First-principles data

When MnFe$_2$Ni$_5$ (Cmmm) is calculated with MEAM (force field), the mean atomic volume is 11.4 A^3/atom. We ran SevenNet-l3i5 (machine-learned potential) on Ce$_6$IrO$_{12}$ (R$\bar{3}$) and found that its ΔH$_f$ is -3.04 eV atom⁻¹. When SrMnZnP (P4/nmm) is calculated with AM05, the density of states N(E) averaged over approximately E$_F$ ± 0.2 eV is 0.567 states/eV per atom, the spin polarization near the Fermi level is -15.26 % and the maximum spin magnetic moment on a single atom is 1.462 μB. When SrGe$_4$Se$_4$S (Immm) is calculated with r2SCAN, the mean atomic volume is 23.6 A^3/atom. We ran r2SCAN on NbRuCoPt (Pmmm) (+3% biaxial strain in the (001) plane) and found that its mean atomic volume is 14.4 A^3/atom. When Cu2CdSiSe2Te2 (Fmm2) (-1.5% biaxial strain in the (100) plane) is calculated with r²SCAN50, the computed lowest direct band-gap energy E$_{dir}$ is 3.529 eV. When CoPd$_4$Ni$_2$Ag (P4mm) (constrained to the CoPd$_4$Ni$_2$Cu lattice) is calculated with HSE06, the computed E$_{gap}$ is 0.00 eV. When BaZnSb$_2$ (P4/nmm) is calculated with HSE12s, the computed E$_{gap}$ is 0.00 eV. We ran HSE06 on MgZn2SSe2 (Imm2) and found that its ΔH$_f$ is -1.08 eV atom⁻¹. When Mn2Sb3 (R-3c) is calculated with PET-OMat-S (machine-learned potential), the G$_H$ is 26.75 GPa, the Young's modulus (Voigt–Reuss–Hill average) is 68.29 GPa, the c$_{11}$ is 66.96 GPa, the c$_{12}$ is 36.75 GPa, the c$_{13}$ is 42.65 GPa and the c$_{33}$ is 85.71 GPa. We ran RPA@r²SCAN on Ca$_2$TiO$_4$ (I4/mmm) and found that its ΔH$_f$ is -3.29 eV atom⁻¹. When BaMg$_3$Ge$_8$O$_{20}$ (Pm) is calculated with r2SCAN, the ΔH$_f$ is -2.11 eV atom⁻¹. When BeMg$_3$Te$_4$ (P$\bar{4}$m2) is calculated with PBEsol, the hole effective mass (harmonic mean over directions) is 0.395 mₑ. When Mn$_2$RuAuSb$_2$ (P$\bar{4}$m2) (+2% [110] uniaxial strain) is calculated with PBEsol, the computed E$_{gap}$ is 0.00 eV. When PdFe$_8$Pt (Cmmm) is calculated with PET-OMat-S (machine-learned potential), the mean atomic volume is 12.7 A^3/atom. When InGa$_3$P$_2$Sb$_2$ (Cmm2) (-3% [100] uniaxial strain) is calculated with r2SCAN, the longest Sb bond length in the first coordination shell is 2.724 angstrom and the avg. transverse strain ε$_T$ is 0.675 %. We ran r²SCAN-L on NbAg$_8$ (I4/mmm) and found that its ΔH$_f$ is 0.24 eV atom⁻¹. When Fe$_4$Co$_2$PtNi$_3$ (Amm2) (pressure: 6 GPa) is calculated with r2SCAN, the mean atomic volume is 11.3 A^3/atom. When Co9B2Ge4 (I-42m) is calculated with r2SCAN, the mean atomic volume is 10.7 A^3/atom. When Be$_3$Hg$_3$SeTe$_5$ (P3m1) (-1% [0001] uniaxial strain) is calculated with r2SCAN, the avg. transverse strain ε$_T$ is 0.306 %. When KLi$_2$LaI$_6$ (R3) is calculated with sX-LDA, the computed lowest direct band-gap energy E$_{dir}$ is 3.964 eV. When VTe$_2$ (P6$_3$mc) ((0001) biaxial strain, ε = +1.5%) is calculated with rev-vdW-DF2 (remark: doubtful: the average over energy may be far from the value at the Fermi level itself, and can even change the other way), the density of states N(E) averaged over approximately E$_F$ ± 0.2 eV is 0.724 states/eV per atom. We ran MACE-MPA-0 (machine-learned potential) on AuGaO$_2$ (P6$_3$/mmc) and found that its wavenumber of the lowest-lying optical phonon at the Brillouin zone centre (negative if imaginary) is 50.60 cm⁻¹. When Zn$_8$S$_5$Se$_2$Te (P3m1) ((0001) biaxial strain, ε = +1.5%) is calculated with PBEsol, the computed lowest direct band-gap energy E$_{dir}$ is 0.230 eV. We ran rev-vdW-DF2 on HfS2 (R-3m) and found that its mean atomic volume is 22.3 A^3/atom. We ran r2SCAN on Al$_2$B$_6$N$_5$P$_3$ (P3m1) (-1% [1$\bar{1}$00] uniaxial strain) and found that its a is 2.933 angstrom, its c-axis lattice parameter is 19.73 angstrom, its calculated density is 3.163 g/cm^3, its nearest-neighbor distance averaged over all atoms is 1.702 angstrom, its shortest bond length from B to its first coordination sphere is 1.556 angstrom and its longest B bond length in the first coordination shell is 1.967 angstrom. When RbHgCO$_3$F (P$\bar{6}$m2) is calculated with LDA, the computed E$_{gap}$ is 0.00 eV. We ran PBEsol on BaAuZn$_2$Pb (I4mm) and found that its density of states N(E) averaged over approximately E$_F$ ± 0.2 eV is 0.414 states/eV per atom, its G$_H$ is 21.12 GPa, its Young's modulus (Voigt–Reuss–Hill average) is 56.34 GPa, its c$_{11}$ is 102.8 GPa, its c$_{12}$ is 16.64 GPa and its c$_{13}$ is 48.14 GPa. When V$_6$InSn (Pm$\bar{3}$) is calculated with r2SCAN, the mean atomic volume is 15.1 A^3/atom. When Ti$_6$C$_5$Se (C2/m) is calculated with AM05, the density of states N(E) averaged over approximately E$_F$ ± 0.4 eV is 0.319 states/eV per atom. We ran r2SCAN on InGa$_2$AlSb$_4$ (P$\bar{4}$2m) and found that its ΔH$_f$ is -0.22 eV atom⁻¹. When VO$_2$ (Fm$\bar{3}$m) is calculated with PBEsol+SOC, the density of states N(E) averaged over approximately E$_F$ ± 0.2 eV is 0.674 states/eV per atom, the maximum spin magnetic moment on a single atom is 1.116 μB and the largest magnitude of the atomic orbital moment μ$_L$ is 0.022 μB.